{"formula": "LuYAl2O6", "sg": "P4/mmm", "case": "at 20 GPa", "xc": "DFT (PBEsol)", "lattice constant a [Å]": 3.582, "lattice constant c [Å]": 7.164, "density [g/cm³]": 7.476, "mean distance to the nearest neighbour [Å]": 1.939, "mean distance from the Lu site to its 12 nearest neighbours [Å]": 2.532}
{"formula": "ordered MoSe1.25S0.75", "sg": "No. 8", "case": "+0.5% uniaxial strain along [010]", "xc": "PET-MAD-S 1.6+D3(BJ) (machine-learned potential)", "volume [Å³/atom]": 20}
{"formula": "ordered Mg0.5Zn0.5Se", "sg": "No. 65", "xc": "SevenNet-l3i5 (machine-learned potential)", "shear modulus (Hill average) [GPa]": 11.83, "Young's modulus (Hill average) [GPa]": 32.64, "Poisson's ratio (Hill average)": 0.380, "longitudinal speed of sound in a polycrystal [km/s]": 3.967, "transverse speed of sound in a polycrystal [km/s]": 1.748, "elastic Debye temperature [K]": 196.9}
{"formula": "Ru2FePb", "sg": "Fm-3m", "xc": "AM05", "largest spin moment on one atom [μB]": 3.094, "Poisson's ratio (Hill average)": 0.333, "longitudinal speed of sound in a polycrystal [km/s]": 4.932, "transverse speed of sound in a polycrystal [km/s]": 2.466, "elastic Debye temperature [K]": 333.7}
{"formula": "NiCuAl2", "sg": "P-6m2", "xc": "DFT (PBE)", "density [g/cm³]": 5.548, "mean distance to the nearest neighbour [Å]": 2.505, "lattice constant a [Å]": 2.781, "lattice constant c [Å]": 7.871, "mean distance from the Ni site to its 12 nearest neighbours [Å]": 2.626}
{"formula": "CoAuAl", "sg": "No. 6", "case": "at 2.5 GPa", "xc": "DFT-LDA", "density of states within about 0.4 eV of the Fermi level [states/eV per atom]": 0.932, "spin polarisation near the Fermi level [%]": -48.58, "largest spin moment on one atom [μB]": 1.015}
{"formula": "Ba2PbSnO6", "sg": "No. 123", "xc": "r2SCAN meta-GGA", "remark": "doubtful", "density of states within about 0.2 eV of the Fermi level [states/eV per atom]": 0.056}
{"formula": "Li5AgTe3", "sg": "No. 189", "xc": "r2SCAN meta-GGA", "hole mass (harmonic mean over directions) [m_e]": 0.568}
{"formula": "Cs2TiCl6", "sg": "Fm-3m", "case": "+0.75% shear strain between [110] and [001]", "xc": "DFT (PBEsol)", "energy relative to the unstrained cell [meV/atom]": 0.043, "shear stress [GPa]": 0.056}
{"formula": "ordered Ga0.8Al0.2P0.4As0.6", "sg": "No. 160", "case": "+1% biaxial strain in the (0001) plane", "xc": "PET-OMAD-S (machine-learned potential)", "volume [Å³/atom]": 22}
{"formula": "Cd3SSeTe", "sg": "Imm2", "xc": "DFT (PBEsol)", "volume [Å³/atom]": 29}
{"formula": "SnSiGe2", "sg": "R3m", "case": "+1% biaxial strain in the (10-10) plane, other dimensions held", "xc": "PW91", "theoretical band gap [eV]": 0.0}